Simulation summary

isolated Mn adatom on Cu(111) under 1.5% biaxial tensile strain / r2SCAN+rVV10 (remark: not checked against measurements) / lowest hopping diffusion barrier: 0.030 eV